Crystal & Space group & Case & Theory & Result \\
\hline
Al$_{2}$PAs & R3m & -1.6% biaxial strain parallel to (10-10) & mBEEF & volume per atom 21 Å³ per atom \\
Hf$_{3}$Pd$_{2}$Sn$_{3}$ & P-62m & - & PBEsol+DMFT & theoretical bandgap energy 0.0 eV \\
Sn$_{4}$GeSi$_{3}$ & P3m1 & pressurized to 3 GPa & DFT (PBEsol) & volume per atom 26 Å³ per atom \\
Mn$_{2}$MoN & R3m & - & DFT (LDA) & theoretical bandgap energy 0.0 eV \\